Simulation summary

harmonic transition-state theory on RPBE//rev-vdW-DF2 predicts that scission of surface-bound Mo(CO)₂(NO) into surface-bound Mo(CO)(NO) and CO on Mo(110) (remark: the barrier may be far too high, as the path may not begin at the reactant's lowest pose) has a base-10 logarithm of the forward reaction rate constant in s⁻¹ at 200 °C of 8.7, a base-10 logarithm of the forward reaction rate constant in s⁻¹ at 300 °C of 9.5, a base-10 logarithm of the forward reaction rate constant in s⁻¹ at 400 °C of 10.0 and a log10 of the backward rate constant in site⁻¹ s⁻¹ at 300 °C and unit coverages of 8.6.